DFT results

| crystal | symmetry | system | theory | remark | phonon frequency (below which 50% of the heat is carried) [THz] | phonon mean free path (below which 50% of the heat is carried) [nm] |
|---|---|---|---|---|---|---|
| wurtzite AlN | P63mc | Mg on Al's site, charge -1, no free-carrier scattering, 1e20 defects/cm³, 300 K, relaxation-time approximation | r²SCAN + T-matrix and Boltzmann transport | this method missed its lab check on dopants that give free carriers; the defect's scattering is probably a little low | 4.5 | 390 |